crystal  space group  system  theory  remark  lowest stable net charge [e]
Pb2ZrTiO6  R3m  Fe on Zr's site  hybrid DFT (HSE06)  the carriers may be the host's own; a charge may not be stable; a further charge may be stable; this method missed its lab check  -4
stibnite Sb2S3  Pnma  Bi on Sb's site, on the 4c site with 6 S neighbours at a mean 2.84 Å  r2SCAN+rVV10 with HSE06 band edges  a lower state may be missing; a charge may not be stable; the carriers may be the host's own; a further charge may be stable  -2
rhombohedral YOF  R-3m  cadmium atom occupying an yttrium lattice site  DD-RSH-CAM  a charge may not be stable; the carriers may be the host's own; a further charge may be stable; this method missed its lab check  -5
yttrium aluminum garnet (Y3Al5O12)  -  vanadium atom occupying an aluminum lattice site, site 16a, first coordination shell 6 × O, average site–O distance 1.92 Å  DD-RSH-CAM  a charge may not be stable; the carriers may be the host's own; this method missed its lab check  -2
InAl3As4  P-43m  carbon atom occupying an aluminum lattice site, ordered alloy  hybrid DFT (HSE06)  a charge may not be stable; this method missed its lab check  -2
2H-MoTe2  -  boron atom occupying a molybdenum lattice site  r2SCAN+rVV10 with HSE06 band edges  a charge may not be stable; a lower state may be missing; this method missed its lab check  -2
ZnSe  -  niobium atom occupying a zinc lattice site  DD-RSH-CAM  -  0.00
ordered inverse spinel Zn2SnO4  P4122  nickel atom occupying a tin lattice site  r2SCAN with HSE06 band edges  a further charge may be stable; this method missed its lab check  -2
ferroelectric LiNbO3  R3c  Bi on Nb's site  hybrid DFT (HSE06)  -  -2
CaF2  Fm-3m  interstitial Cr  r2SCAN with HSE06 band edges  a lower state may be missing; a charge may not be stable; a further charge may be stable  -4
FeSi-type RuSi  -  interstitial palladium  hybrid DFT (HSE06)  a lower state may be missing; a charge may not be stable; a further charge may be stable; this method missed its lab check  -1
sinoite (Si2ON2)  -  tungsten atom occupying a silicon lattice site  DD-RSH-CAM  a further charge may be stable; the carriers may be the host's own; a charge may not be stable  -4
Bi3SbTe6  R-3m  interstitial B, an ordered alloy  DD-RSH-CAM  a lower state may be missing; a further charge may be stable; this method missed its lab check  0.00
wurtzite BeO  P63mc  gold atom occupying a beryllium lattice site  DD-RSH-CAM  a further charge may be stable; this method missed its lab check  -3
Mg3CdTe4  P-43m  As on Cd's site, an ordered alloy  hybrid DFT (HSE06)  a further charge may be stable  -1
normal spinel MgAl2O4  -  interstitial gold  r2SCAN with HSE06 band edges  a lower state may be missing  -1